transition-state theory on r2SCAN+rVV10 run on La2Si2O7 in non-crystalline form, one Ar atom, at one cell's bottleneck, centred 1.72 Å from the nearest atom of the undisturbed glass, closest contact Ar to O 2.69 Å (remark: not checked against measurements; a learned potential made the glass; bonds of the glass change; what the saddle joins is unconfirmed; the top is approximate, as no saddle converged; uncertain by an order of magnitude or more; a real film may be far more permeable) finished: common logarithm of that cell's permeation coefficient in mol/(m s Pa) for a dilute gas at 25 °C = -60.7, common logarithm of that cell's permeation coefficient in mol/(m s Pa) for a dilute gas at 200 °C = -43.5, common logarithm of that cell's permeation coefficient in mol/(m s Pa) for a dilute gas at 400 °C = -34.8, common logarithm of that cell's permeation coefficient in mol/(m s Pa) for a dilute gas at 900 °C = -25.9
PBEsol ΔSCF on r2SCAN+rVV10 geometries run on bare cubic TaN(100), distorted, surface Ta atom (bonded to 5 N, and to Br of the adsorbate; 0.5 Å below the adsorbate-free surface's top heavy atom; one of 2 alike) beside reacted Br2 (split into 2 × Br (on Ta)), coverage 0.65 per nm² (remark: its lab check passed, but had no case like this; the thin slab distorts; the surface is metastable, as it has a lower form; the slab is probably too thin, so it may be 0.4 eV off; its calibration, in a metal, may not carry over; other products may be lower) finished: Ta 4f7/2 BE (vs. E_F, one-point calibration to experiment) = 23.80 eV
HSE06 ΔSCF on r2SCAN+rVV10 geometries run on hydroxylated α-Al2O3(1-102) (4.1 terminal OH/nm², 4.1 bridging OH/nm²), C atom (in C5H7O2; bonded to 3 H and C; one of 2 alike) of reacted acetylacetone (enol) (split into C5H7O2 (on Al) and H (on O)), coverage 0.82 per nm² (remark: other products may be lower) finished: binding energy E_b of the carbon 1s level with respect to the vacuum level of the surface without adsorbates (calibrated to one measured line) = 290.26 eV
RPBE run on lone Pd ad-atom on Pt(111), unreacted with the surface (remark: the same calculation in r2SCAN+rVV10 missed its lab check) finished: binding energy relative to the free atom (positive = bound) = 2.68 eV
DFT-r2SCAN run on monoclinic zirconia [P2_1/c, monoclinic], strontium-tantalum pair (Sr_Zr–Ta_Zr), charge -1 (remark: such values missed their lab check, which had only other elements) finished: initial-state Zr 3d core-level shift ΔE_B with respect to the perfect crystal for the atom at 3.7 Å from the defect centre = -0.39 eV, Zr 3d BE shift vs. the defect-free crystal in the initial-state approximation (single atom 4.5 Å from the defect centre, 3rd highest in value of 3 environments at this distance) = -0.32 eV, Zr 3d BE shift vs. defect-free bulk in the initial-state approximation (single atom 4.5 Å from the defect centre, 2nd highest in value of 3 environments at this distance) = -0.20 eV, initial-state Zr 3d core-level binding-energy shift relative to the perfect crystal (single atom 4.5 Å from the defect center, highest value among 3 inequivalent sites at that distance) = -0.07 eV
HISS run on monoclinic hafnium oxide, silicon-tungsten pair (Si_Hf–W_Hf), net spin 0 μB at charge +2 and 1 μB at charge +1 (remark: such values missed their lab check) finished: emission bandwidth at 0 K for electron capture by a center of charge +2 = 0.58 eV
DFT (LDA) run on polar orthorhombic (Pca21) HfO2 with Sc on 6.25% of the cation sites and compensating vacancies on 1.56% of the O sites, (001) film at -1% biaxial strain, one quasi-random Hf30Sc2O63 cell, uniform polarization reversal with the polar and spacer layers swapping roles (remark: not checked against measurements) finished: polarization reversal barrier = 64.6 meV per formula unit, total energy change on polarization reversal with the dopant configuration frozen = 16.3 meV per formula unit, half the switched polarization along c = 55.2 μC cm⁻²
DFT-r2SCAN run on am-Ga2O3, O atom (bonded to 3 Ga; 3.42 Å from the defect) at an O vacancy holding one H (charge +1; as H on metal; the missing O was bonded to 3 Ga; nearest metals Ga at 2.0 Å, Ga at 2.0 Å, Ga at 2.2 Å, Ga at 3.1 Å and Ga at 3.3 Å) (remark: not checked against measurements; a learned potential made the glass; without the cell's charged background, about 0.2 eV higher per unit of positive charge; with the core hole its sign may differ) finished: initial-state O 1s core-level binding energy shift relative to the O average in the defect-free film = 0.07 eV, O 1s BE shift (initial state only, same atom, defective minus pristine) = 0.23 eV